Calculated properties

With PBE+D3(BJ), we obtain for a freestanding sheet of InGaS2 an enthalpy of formation of -0.59 eV atom⁻¹.
Calculations on YNbO4 (space group P2/c) with WC (remark: doubtful: it includes the strain energy of another functional's geometry) yield an enthalpy of formation of -3.29 eV atom⁻¹.
Calculations on NaAgCl2 (space group P4/mmm) (1 + 1 superlattice) with PBEsol yield an electron effective mass of 0.29 m_0.
Calculations on CuGeO2 (space group P3m1) with LDA yield a magnetic moment per atom of 0.00 Bohr magnetons per atom.
With LAK, we obtain for ZrIn (space group Pnma) (remark: doubtful: it includes the strain energy of another functional's geometry) an enthalpy of formation of -0.19 eV atom⁻¹.
With PBE+D3(BJ), we obtain for a freestanding sheet of InGaSTe (two layers, parallel, S over Ga) a unit cell dimension a of 3.988 Å, an average nearest-neighbor distance of 2.600 Å, a height difference Δz between the highest and lowest atoms of 13.21 Å and a centre-to-centre interlayer spacing of 8.136 Å.
Calculations on Al2AsBi (space group P-4m2) with r²SCAN+D3(BJ) yield a hole effective mass mh* harmonically averaged over directions of 0.136 m_0.
Calculations on Y2TlInO2Se2 (space group Pmm2) (1 + 1 superlattice) with MACE-MPA-0 (machine-learned potential) yield a cell volume per atom of 29.6 Å^3/atom.
With HSE06@PBE, we obtain for a freestanding sheet of MoSe2 an ionization potential (IP) of 5.44 eV.
With mBJ, we obtain for ZrSnS2Se2 (space group C2) (1 + 1 superlattice) an electron effective mass of 0.73 m_0.
With PBE, we obtain for AlInMnNi (space group P4mm) (3 + 3 superlattice) a computed Eg of 0.00 eV.
With MACE-MPA-0 (machine-learned potential), we obtain for Si6GeCSn4 (space group Pm) (1 + 1 superlattice) (remark: doubtful: it relaxed to a cell whose proportions differ from the given one's by over 8%) a G_Hill of 22.56 GPa, an aggregate Young's modulus Y (VRH) of 59.75 GPa, a VRH Poisson's ratio of 0.324, an aggregate compressional wave velocity VP of 4.389 km/s, an isotropic aggregate VS of 2.237 km/s and a Debye characteristic temperature from elastic data of 264.9 K.
With PBEsol, we obtain for PtPdSe4 (space group P2/m) an average nearest-neighbor distance around Se (CN = 3) of 2.516 Å.
Calculations on a freestanding sheet of CdI2 (two layers, parallel, I over Cd) with LDA yield a computed lowest direct bandgap of 2.230 eV.
Calculations on Ga4PAsBiSb (space group Cm) (1 + 1 superlattice) with PET-OMat-S (machine-learned potential) yield a cell volume per atom of 26.9 Å^3/atom.
Calculations on Ta2W2GeSi7 (space group Pm) (2 + 2 superlattice) with PBEsol yield an enthalpy of formation of -0.43 eV atom⁻¹.